Computed values

adsorbed CH3C(C)CC(CH3)CO on Ru(10-11) by optB88-vdW//rev-vdW-DF2 (remark: the same calculation in rev-vdW-DF2 missed its lab check) -> formation energy relative to CH4(g), H2O(g) and H2(g) 5.12 eV
chlorine interstitial (Cl_i) in amorphous Ga-Zn oxide with Ga:Zn = 2:1, site where it sits as a chloride ion in charge state -1, Cl bonded to two Zn atoms at 2.32 and 2.73 Å, E_F at the CBM, relative to ½Cl2 by r²SCAN (remark: a learned potential made the glass; not checked against measurements; one site in one model) -> defect formation energy, q = -1 -1.56 eV
interstitial fluorine in amorphous indium gallium zinc oxide (In:Ga:Zn = 3:1:2), site of a threefold-coordinated fluoride anion at charge -1, F–In distances of 2.09, 2.30 and 2.56 Å, Fermi energy at the conduction band edge, with respect to ½F2 by HSE06 (relaxed in HSE06) (remark: a learned potential made the glass; not checked against measurements; one site in one model) -> defect formation energy, q = -1 -2.73 eV
SiIN(C(CH3)(NCH(CH3)2))(CH(CH3)2) adsorbed on Ni-terminated δ-Ni2Si(100) (axes b < a < c) by r2SCAN+rVV10//rev-vdW-DF2 (remark: the same calculation in rev-vdW-DF2 missed its lab check) -> formation energy with gas-phase CH4, NH3, SiH4, HI and H2 molecules as reference 3.45 eV
O interstitial near the Si(110) interface with SiO2, 2.0 Å into the Si from interface 1, bonded to 2 Si at charge 0, Fermi level at the VBM of Si, against O2 molecules by HISS (remark: one site in one model; not checked against measurements) -> formation energy (q = 0) -3.50 eV
an interstitial O2 molecule in amorphous InGaZnO4 (cooled at 270 K/ps), at a site beside a void where it rests at charge 0 as a triplet O2 molecule, with O bonded to no metal, and O bonded to no metal, Fermi level at the conduction band minimum, against O2 gas by DD-PBE0 (remark: a learned potential made the glass; not checked against measurements, and a related check on crystals missed; without dispersion; one site in one model) -> defect formation energy, q = 0 0.14 eV, defect formation energy, q = -1 -0.53 eV, defect formation energy, q = -2 -1.16 eV
cyclo[C(CH2CH3)CH2CH2CHCH] adsorbate on the Si-terminated IrSi(011) facet (axes b < a < c) by rev-vdW-DF2 (remark: this method missed its lab check) -> E_f (vs. CH4(g), H2(g)) 4.72 eV
atomic H coadsorbed with 3.0 preadsorbed CH2CHCH2 per nm² on Rh(111), slab cell with a surface area of 1.01 nm² by rev-vdW-DF2 (remark: this method missed its lab check on clean surfaces) -> formation energy E_f with respect to gaseous H2 -0.50 eV, ΔE_ads relative to the clean surface (positive = weaker adsorption) 0.02 eV
CH2 adsorbed on CH3-precovered Ir(111) with 7.8 CH3 per nm², slab cell with a surface area of 1.03 nm² by optB88-vdW//rev-vdW-DF2 (remark: the same calculation in rev-vdW-DF2 missed its lab check on clean surfaces; the layer rearranges into a higher form than its reference, and a lower one may exist; an adsorbed state may be short-lived) -> E_f (vs. CH4(g), H2(g)) 1.71 eV, ΔE_ads relative to the clean surface (positive = weaker adsorption) 1.03 eV
adsorbed Mo(CO)2 on Mo(110) by optB88-vdW//rev-vdW-DF2 (remark: the same calculation in rev-vdW-DF2 missed its lab check) -> formation energy referenced to solid Mo and gas-phase CH4, H2O and H2 1.87 eV
TaNF3 adsorbed on the N termination of epsilon-TaN(10-11) by RPBE//rev-vdW-DF2 (remark: the same calculation in rev-vdW-DF2 missed its lab check) -> formation energy referenced to solid Ta and gas-phase HF, NH3 and H2 -5.84 eV
CH3CH adsorbed on Si-terminated CoSi2(111) by RPBE//rev-vdW-DF2 (remark: the same calculation in rev-vdW-DF2 missed its lab check) -> E_f (vs. CH4(g), H2(g)) 2.05 eV